{"compound": "Ge(110) surface with all other surface sites capped by H", "system": "reaction Si3H8(g) → SiH(SiH3)2* + H* (dissociative adsorption) at two bonded surface atoms (bare Ge and bare Ge), 1.36 nm² surface cell", "method": "r2SCAN+rVV10", "remark": "this method missed its lab check on barriers", "surface reaction barrier from the adsorbed reactant, E_act [eV]": 0.70, "transition-state energy relative to the separated reactants [eV]": 0.16, "energy barrier of the reverse step [eV]": 2.00, "overall kinetic barrier (largest cumulative energy climb between any state and a later one) [eV]": 0.70}
{"compound": "ZrN", "space_group": "Fm-3m, cubic", "method": "r²SCAN", "remark": "not checked against measurements", "bulk ballistic conductance per unit area along [1-21] at 300 K [×10¹⁵ S/m²]": 1.13}
{"compound": "α-cristobalite SiO2(101) with 4.9 single silanols per nm²", "system": "C atom (in CH3Cl3MoO; bonded to 3 H and O) of the adsorbed product of the step O-MoCl4* + MeOH → O-MoCl3(OMe)* + HCl (earlier: MoCl5 binds at O-H and loses Cl as HCl), coverage 0.61 per nm²", "method": "PBEsol ΔSCF on r2SCAN+rVV10 geometries", "remark": "not checked against measurements; the product may have lower forms", "shift in carbon 1s binding energy from that of C bonded to 3 H and O in methanol vapor [eV]": -0.13}
{"compound": "F_O in amorphous In-Ga oxide (In:Ga = 1:2)", "system": "O site, originally CN = 3 with r(O–Ga) = 1.86, 1.87, 2.06 Å", "method": "r²SCAN", "remark": "a learned potential made the glass; not checked against measurements; one site in one model", "O-vacancy filling reaction energy vs. ½F2 (q_empty = 0, q_filled = +1, EF at CBM, favorable below zero) [eV]": -5.01, "O-vacancy filling reaction energy vs. ½F2 (q_empty = +2, q_filled = +1, EF at CBM, favorable below zero) [eV]": -4.34}
{"compound": "vapor-phase ligand metathesis of SiHCl3 with Al(CH3)3 giving SiCl3CH3 and AlH(CH3)2", "method": "r2SCAN-D4//ωB97X-D3(BJ)", "remark": "not checked against measurements", "ΔH‡(298 K) relative to separated reactants on the singlet surface [kJ/mol]": 66.3}
{"compound": "surface reaction CH3CH2I_ads → C2H5_ads + I_ads on single-crystal Mo(110)", "method": "r2SCAN+rVV10//rev-vdW-DF2", "remark": "not checked against measurements", "energy of reaction with all species adsorbed separately [eV]": -2.31}
{"compound": "amorphous SiO2 network averaging 1/6 OH group per Si atom (model stoichiometry Si36O75H6)", "system": "reaction Si-O + HF → Si-F + H-O of one molecule with one Si-O bond, for one representative 1.62 Å Si–O bond, attacked Si coordinated by 4 O, leaving O by 2 Si, Si–O–Si angle 131°", "method": "rev-vdW-DF2 on r2SCAN+rVV10 geometries", "remark": "the same calculation in r2SCAN+rVV10 missed its lab check on reaction energies; the glass is a bond-switching model; the attacked bond doesn't fully break", "energy of reaction from the separated gas molecule and glass, negative when energetically favored [eV]": 0.12}
{"compound": "isolated system of one neutral calcium atom and one neutral copper atom", "system": "lowest state identified, atoms colliding head-on, vs. initial relative kinetic energy", "method": "scalar-relativistic r2SCAN", "remark": "not checked against measurements", "distance of closest approach at 1000 eV [Å]": 0.512, "distance of closest approach at 3000 eV [Å]": 0.3436}
{"compound": "gas-phase reaction SiCl2(NHMe2) → SiCl2 + HNMe2", "method": "CCSD(T)//PBE0-D3(BJ)", "remark": "not checked against measurements", "bond dissociation energy at 298 K (as an enthalpy) [kJ/mol]": 117.7}
{"compound": "baddeleyite (ZrO2)", "system": "Cu on the Zr site, charge +2, spin 3/2, about C1 symmetry, nucleus: O with 3 Zr at 2.08 to 2.18 Å and 1 O at 2.28 Å, 4.97 Å from the atom with the most spin", "method": "HSE", "remark": "a lower, rearranged state exists; the ground state is unsure", "atomic p spin population ρp (PAW sphere) [electrons]": 0.216}
{"compound": "gas-phase reaction NbF5(PMe3) → NbF5 + PMe3", "method": "a collision-limit estimate on CCSD(T)//PBE0-D3(BJ)", "remark": "not checked against measurements", "log₁₀ of the upper-bound high-pressure-limit rate coefficient in s⁻¹ at 200 °C": 4.8, "log₁₀ of the upper-bound high-pressure-limit rate coefficient in s⁻¹ at 300 °C": 7.0, "log₁₀ of the upper-bound high-pressure-limit rate coefficient in s⁻¹ at 400 °C": 8.5}
{"compound": "gaseous V(OH)⁻", "system": "quartet, anion of: hydroxovanadium", "method": "ωB97X-D3(BJ)", "distance between V and O [Å]": 1.871}
{"compound": "bare (111) face of copper", "system": "RuO4 adsorbed on a full inhibitor layer of acetic acid (bound by AcOH → C2H3O2* + ½ H2; 6.7 per nm²), less one molecule per cell,, 1.48 nm² supercell", "method": "r2SCAN+rVV10", "remark": "not checked against measurements; the inhibitors move aside, over an unknown barrier", "adsorption energy for molecular (undissociated) adsorption, negative if favorable [eV]": -2.45}
{"compound": "lone Pb atom on a substrate-free h-BN monolayer having a single vacancy at an N site", "method": "r2SCAN+rVV10", "remark": "this method missed its lab check", "binding energy at the most stable site, relative to the free atom (positive = bound) [eV]": 2.18, "saddle-point energy for permeation relative to the free atom [eV]": 4.35, "most favourable site energy per Pb atom relative to bulk Pb [eV]": 0.92, "transition-state energy for passing through the sheet, relative to bulk Pb [eV]": 7.45, "most favorable site energy, adatom on the perfect sheet as reference [eV]": -1.65, "transition-state energy for passing through the sheet, relative to an adatom on the pristine sheet [eV]": 4.87}
{"compound": "amorphous In-Ga-O with In:Ga = 1:5", "system": "O atom (neighbours Ga at 1.84 Å (which has 4 O), Ga at 1.89 Å (3 O), Ga at 2.13 Å (4 O); 2.36 Å from the defect) at an O vacancy holding one H (charge 0; as H on metal; the missing O was bonded to 3 Ga; nearest metals Ga at 1.6 Å, Ga at 1.9 Å, Ga at 2.3 Å, Ga at 3.4 Å and Ga at 3.6 Å)", "method": "HSE06 on r2SCAN geometries", "remark": "not checked against measurements; a learned potential made the glass; this form is never the stable one in HSE06", "one-third of the trace of the ¹⁷O hyperfine tensor [MHz]": -44.1, "smallest-magnitude principal value of the ¹⁷O hyperfine tensor [MHz]": -32.1, "intermediate-magnitude principal value of the ¹⁷O hyperfine tensor [MHz]": -33.0, "¹⁷O hyperfine coupling Azz (largest-magnitude principal value) [MHz]": -67.3}
{"compound": "boron-doped wurtzite AlN (8.33% of cation sites)", "system": "σ = 0, single SQS configuration, Al44B4N48", "method": "r²SCAN", "remark": "not checked against measurements", "a-axis length [Å]": 3.065, "unit-cell edge c [Å]": 4.913}
{"compound": "transition state of the gas-phase silylation IrCp(CO)2 + SiH4 → Ir(SiH3)(CO)2 + CpH", "system": "step 1 of the 2-step path with 2S+1 = 1", "method": "ωB97X-D3(BJ)", "Ir-C internuclear distance for the bond broken in going from reactants to products [Å]": 2.13, "MBO(Ir–C) for the bond broken during the reaction": 1.66, "H-Si internuclear distance for the bond broken in going from reactants to products [Å]": 1.55, "MBO(H–Si) for the bond broken during the reaction": 0.77, "Ir–Si separation for the bond created by the reaction [Å]": 2.78, "MBO(Ir–Si) for the bond formed during the reaction": 0.25}
{"compound": "the reaction Ru(tmm)(CO)* → Ru(tmm)* + CO* on Ru(10-11)", "system": "tmm: trimethylenemethane", "method": "optB88-vdW//rev-vdW-DF2", "remark": "the same calculation in rev-vdW-DF2 missed its lab check", "intrinsic activation energy of the surface step, from the adsorbed reactant [eV]": 0.11}
{"compound": "amorphous Ga2O3", "system": "Ga atom (bonded to 5 O; 3.56 Å from the defect) at interstitial H (charge -1; as a hydroxyl; nearest metals Ga at 2.4 Å, Ga at 2.7 Å, Ga at 3.6 Å, Ga at 3.7 Å and Ga at 3.7 Å)", "method": "r²SCAN", "remark": "such values missed their lab check; a learned potential made the glass; metals trap two of the electrons, and in HSE06 such forms are almost never as stable as charge +1", "⁷¹Ga NMR quadrupolar coupling parameter C_Q [MHz]": -9.7, "EFG tensor asymmetry": 0.84}
{"compound": "ClF3 adsorbed on Si0.5Ge0.5(100), with OH on each dimer's Si and H on its Ge, on alternate sides of the row", "system": "coverage 0.82 per nm², intact", "method": "rev-vdW-DF2//r2SCAN+rVV10", "remark": "not checked against measurements; one random arrangement of the alloy; at best metastable, as a reacted form is lower in r2SCAN+rVV10", "ΔE_ads (negative means binding) [eV]": -0.97}
{"compound": "gas-phase DEA reaction SiFBr3 + e⁻ → SiBr3 + F⁻", "method": "B2GP-PLYP-D3(BJ)//ωB97X-D3(BJ)", "remark": "not checked against measurements", "thermochemical threshold Eth(0 K) [eV]": 2.96}
{"compound": "gas-phase DEA reaction InClI2 + e⁻ → InI2 + Cl⁻", "method": "CCSD(T)//ωB97X-D3(BJ)", "remark": "not checked against measurements", "thermochemical threshold Eth(0 K) [eV]": 0.09}
{"compound": "AlH(CH3)2Cl + ScCl2 → Al(CH3)2Cl + ScHCl2 reaction with all species adsorbed on Al/Sc-terminated Al3Sc(111)", "method": "optB88-vdW//rev-vdW-DF2", "remark": "this method puts whole depositions too far uphill", "energy of reaction with all species adsorbed separately [eV]": -0.11}
{"compound": "otherwise H-covered Si(001)-2×1", "system": "reaction GeH3* + H* → GeH2* + H2(g) (elimination from an adsorbed fragment; the group's H leaves with the other site's H, and its Ge atom bonds to that site) at the two atoms of one dimer (Si-GeH3 and Si-H), 2.36 nm² cell", "method": "RPBE//r2SCAN+rVV10", "remark": "not checked against measurements", "reaction energy with products at infinite separation [eV]": 1.10, "reaction energy to the adsorbed products, before desorption [eV]": 1.18, "energy of desorption of the gaseous product [eV]": -0.08}
{"compound": "reaction RuOCl(g) + e⁻ → RuO⁺(g) + Cl⁻(g) + e⁻", "method": "r2SCAN-D4//ωB97X-D3(BJ)", "remark": "not checked against measurements; a ground state's spin is unsure", "thermochemical threshold Eth(0 K) [eV]": 9.29}
{"compound": "the gas-phase reaction W(NH2)6 → W(NH2)5 + NH2", "method": "ωB97M-V//PBE0-D3(BJ)", "remark": "not checked against measurements", "bond dissociation energy at 298 K (as an enthalpy) [kJ/mol]": 205.7, "ΔrG (298 K, 1 bar) [kJ/mol]": 146, "ΔrG (500 K, 1 bar) [kJ/mol]": 105, "ΔrG (700 K, 1 bar) [kJ/mol]": 65}
{"compound": "isolated system of one neutral niobium atom and one neutral cadmium atom", "system": "lowest-lying state found, classical elastic scattering, repulsive part of the interaction, vs. relative kinetic energy", "method": "scalar-relativistic MP2", "remark": "not checked against measurements; less sure, as one determinant describes the pair poorly", "momentum-transfer cross section at 100 eV [Å²]": 5.05, "momentum-transfer cross section at 300 eV [Å²]": 3.19, "momentum-transfer cross section at 1000 eV [Å²]": 1.82, "momentum-transfer cross section at 3000 eV [Å²]": 0.984}
{"compound": "free-standing GeO2(100) thin film (rutile, P42/mnm, 5 cation layers)", "system": "unpassivated", "method": "r2SCAN on r2SCAN+rVV10 geometries", "remark": "not checked against measurements", "surface energy γ (mean of both faces) [J/m2]": 1.2, "total energy referenced to the bulk rutile structure (space group P42/mnm) [meV per cation]": 377.3, "absolute value of the vacuum-level discontinuity across the film [eV]": 0.00}
{"compound": "polar Pca2₁ ZrO2 containing Sr on 3.12% of cation sites together with compensating O-site vacancies on 1.56% of O sites", "system": "coherent with the (111) plane of the polar phase at -1% biaxial strain, in its own most stable orientation, one SQS supercell (Zr31SrO63)", "method": "GGA-PBEsol", "remark": "not checked against measurements", "shortest axis of the pseudocubic unit cell [Å]": 5.038, "intermediate pseudocubic lattice constant [Å]": 5.078, "long-axis lattice parameter of the pseudocubic cell [Å]": 5.244}
{"compound": "an interstitial O2 molecule in amorphous In-Ga-Zn oxide (In:Ga:Zn = 1:1:2)", "system": "mean over sites beside voids, Fermi level at the conduction band minimum, against O2 gas", "method": "HSE", "remark": "a learned potential made the glass; not checked against measurements, and a related check on crystals missed; without dispersion", "ΔEf (charge 0) [eV]": 0.98, "ΔEf (charge -1) [eV]": 0.40, "ΔEf (charge -2) [eV]": -0.12}
{"compound": "the gas-phase dissociation ZrCl4(py) → ZrCl3(py) + Cl", "system": "py: pyridine", "method": "B2GP-PLYP-D3(BJ)//ωB97X-D3(BJ)", "remark": "not checked against measurements", "0 K bond dissociation energy [eV]": 4.75}
{"compound": "homogeneous gas-phase protolytic reaction between WOF4 and HCl producing WOClF3 and HF", "method": "CCSD(T)//ωB97X-D3(BJ)", "remark": "the same calculation in ωB97M-V missed its lab check on transition metals' reaction enthalpies", "H(products) − H(reactants) at 298 K [kJ/mol]": 24.0}